DFT results

Within RPBE, substitutional silicon on the aluminum site in tetragonal Ru-Al compound Ru2Al3 (No. 139) (the 2a Al site) (remark: not checked against measurements) is found to have a ΔE_f relative to the most stable Si site (Ru-rich limit set by E_f = 0 for a native defect) of 0.35 eV, a ΔE_f relative to the most stable Si site (Al-rich limit set by E_f = 0 for a native defect) of 0.35 eV and a relative formation energy of Si (most stable site = 0) at chemical potentials midway between the two limits of 0.35 eV.
Within GGA-PBEsol, Si on Al's site in IrAl (Pm-3m) (remark: not checked against measurements) is found to have a ΔE_f relative to the most stable Si site (Ir-rich limit set by E_f = 0 for a native defect) of 0.00 eV, a ΔE_f relative to the most stable Si site (Al-rich limit set by E_f = 0 for a native defect) of 0.00 eV and a relative formation energy of Si (most stable site = 0) at chemical potentials midway between the two limits of 0.00 eV.
Substitutional silicon on the aluminum site in cubic rhodium aluminide (RhAl) (No. 221) was studied in RPBE (remark: not checked against measurements), where its ΔE_f relative to the most stable Si site (Rh-rich limit set by E_f = 0 for a native defect) equals 0.00 eV, its ΔE_f relative to the most stable Si site (Al-rich limit set by E_f = 0 for a native defect) equals 0.00 eV and its relative formation energy of Si (most stable site = 0) at chemical potentials midway between the two limits equals 0.00 eV.